DFT results

When rhombohedral LiLa2FeO6 [R-3] is calculated with r2SCAN+U, the total magnetic moment per atom is 0.00 Bohr magnetons per atom. We ran r2SCAN and HSE06 on triclinic AgZrF6 [P-1] and found that its frequency of the strongest IR mode is 453 cm^-1, its band strength A of the most intense IR absorption is 967 km/mol, its total integrated IR intensity is 3267 km/mol and its highest polar LO phonon frequency is 646 cm^-1. We ran r2SCAN and HSE06 on rhombohedral InRuF6 [R-3] and found that its clamped-ion dielectric permittivity ε(∞) is 2.56, its ionic permittivity is 2.75, its refractive index (RI) is 1.60, its birefringence δ is 0.023, its reflectance R (hν < Eg) is 0.053 and its optical polarizability is 8.76 Å³ per formula unit. When conduction-band electrons in laurionite-type Pb(OH)Br is calculated with r2SCAN + SOC, the 300 K Seebeck coefficient when doped to 1e+18 carriers per cubic centimeter is -591 μV/K, the 300 K Seebeck coefficient when doped to 1e+19 carriers per cubic centimeter is -394 μV/K, the 300 K Seebeck coefficient when doped to 1e+20 carriers per cubic centimeter is -205 μV/K and the 300 K Seebeck coefficient when doped to 1e+21 carriers per cubic centimeter is -63 μV/K.